Simulation summary

ZnWN2 (P63mc), temperature: 300 by Boltzmann equation in r2SCAN → mean relative spectral width of the phonon modes at 300 K from Boltzmann transport theory at the r²SCAN level 1.18 %, fraction of the phonon thermal conductivity carried by interband tunneling at 300 K (r2SCAN BTE) 0.40 %